1. BiInS (C2/m, no. 12): HSE06 + SOC undoped Seebeck coefficient along the third-best conducting direction at 300 K -573 uV/K, undoped Seebeck coefficient along the third-best conducting direction at 600 K -286 uV/K, undoped Seebeck coefficient along the third-best conducting direction at 900 K -207 uV/K
2. Ba4SrMn2O9 (P321, no. 150): r2SCAN+U (remark: without LO-TO splitting) highest-frequency Γ mode without LO–TO splitting 619 cm-1